Calculated properties

## ordered In0.6Al0.4As0.6Sb0.4 (#160), +3% biaxial strain in the (10-10) plane, other dimensions held
PBEsol results
remark: without LO-TO splitting
highest zone-center phonon frequency: 326 cm⁻¹